Computed values

Ti$_{4}$VAl$_{2}$B$_{3}$ (space group R$\bar{3}$m) by PBE → volume 13.9 Å³/atom
CdVO$_{2}$S (space group P4/mmm) by PBE → net moment 0.17 μB/atom